- amorphous InGaZnO4 with 6.9 OH groups/nm², surface In atom (bonded to 5 O, and to Cl of the adsorbate; 1.2 Å below the adsorbate-free surface's top heavy atom) beside reacted TaCl5 (split into Cl4Ta (on In and O) and Cl (on Ga)), adsorbate coverage of 0.86 per nm²: PBEsol ΔSCF on r2SCAN+rVV10 geometries (remark: its lab check passed, but had no case like this; one small patch, and a learned potential made the glass; the surface is metastable, as it has a lower form; other products may be lower) core-level In 3d5/2 binding-energy shift (relative to the substrate's own line) 0.55 eV